Simulation summary

- a-In-Zn-O (cation ratio In:Zn = 1:2), Zn atom (bonded to 5 O; 3.75 Å from the defect) at interstitial H (charge -1; as a hydroxyl; nearest metals Zn at 2.2 Å, Zn at 2.5 Å, Zn at 2.6 Å, In at 2.8 Å and In at 2.9 Å): r2SCAN (remark: such values missed their lab check; a learned potential made the glass; it may ionize in a larger cell; metals trap two of the electrons, and in HSE06 such forms are almost never as stable as charge +1; the sign means little, as η is near 1) ⁶⁷Zn NQCC (C_Q) -12.6 MHz, ηQ 0.96
- NbAl3 (niobium trialuminide) in #139, vacancy-mediated rhenium diffusion, starting from Re on Al's site and a vacancy of Al, whose lowest pair has Re moved to Nb's site: r2SCAN Bader charge of Re in the lowest-energy configuration -3.50 e, magnetic moment of the rhenium atom in the minimum-energy configuration 0 Bohr magnetons, relaxation volume in the lowest-energy state -4.5 Å3, shortest Re-Al distance in the lowest-energy state 2.59 angstrom, shortest Re-Nb distance in the lowest-energy state 2.71 angstrom
- 4H-SiC(11-20) with 7.5 I per nm² adsorbed onto the initially bare surface, reaction I(g) → I(surface), 1.07 nm² cell: r²SCAN+rVV10 (remark: this method missed its lab check on metals) mean reaction energy between zero coverage and this coverage -2.23 eV
- C–SiH2 bond scission in cyclo[C(CH3)(SiH2)CHCHCHCH]* giving (MeCp)* + SiH2* on Si-terminated ZrSi2(021) (lattice axes c < a < b): r²SCAN+rVV10//rev-vdW-DF2 (remark: the same calculation in rev-vdW-DF2 missed its lab check) transition-state energy relative to the adsorbed reactant 0.79 eV
- LaF3(0001) facet, reaction La* + F* + Htfac(g) → La(tfac)* + HF(g) (tfac = trifluoroacetylacetonate) at a top La atom (originally bonded to 9 F), 1.33 nm² cell: rev-vdW-DF2//r²SCAN+rVV10 (remark: not checked against measurements) reaction energy of ligand uptake -0.06 eV
- HfS2 (P-3m1) with 11.1% of the Hf sites occupied by Nb (1.7×10²¹ cm⁻³), bulk layered crystal, periodic array of neutral dopants, at the undoped r2SCAN+rVV10 lattice, no spin-orbit coupling: HSE06 on r²SCAN+rVV10 geometries (remark: not checked against measurements; its carriers are neither clearly free nor bound) calculated mean energy of the third-lowest majority-spin Nb d level in the gap (above the valence band edge) 1.81 eV, calculated bottom of the third-lowest majority-spin Nb d level in the gap (above the valence band edge) 1.62 eV, calculated top of the third-lowest majority-spin Nb d level in the gap (above the valence band edge) 1.87 eV, filling of the third-lowest majority-spin Nb d level in the gap 0.0 %, share on Nb of the third-lowest majority-spin Nb d level in the gap 53 %
- exchange reaction ZrH2Cl2(g) + SiH4(g) → ZrH3Cl(g) + SiH3Cl(g): ωB97M-V//ωB97X-D3(BJ) (remark: not checked against measurements; the saddle lies below the separated products) activation enthalpy at 298 K relative to the separated reactants on the singlet surface 100.3 kJ/mol
- aqueous-phase scission of the Si-O linkage by HF in the Si(CH3)F2-OSiH3 cluster representing a low-κ SiCOH dielectric, 3 further explicit waters, etchant at 1 mol/L, associative path: ωB97M-V/SMD//B3LYP-D4 (remark: this method missed its lab check) Gibbs free energy barrier at 25 °C (largest rise from the reactants or any preceding minimum) 52.0 kJ/mol, common logarithm of the transition-state theory (TST) rate per bond per second in 1 molar etchant at 25 °C 3.7, log10 of the bimolecular Eyring rate constant per bond (L mol⁻¹ s⁻¹, 25 °C, dilute limit) 3.7